Computed values

According to r2SCAN+rVV10, Cl6 Ge2 K1 (space group No. 12) has a lightness in the CIE L*a*b* color space of 66, an a* value of -7, a b* of 27 and a C* value in CIELAB color space of 27.